Formula & Space group & Functional & Nearest neighbours (Pd–Si) [Å] & Nearest neighbours (Ba–Pd) [Å] \\
\hline
BaPd2Si & Cmcm & DFT-r2SCAN & 2.49 & 3.36 \\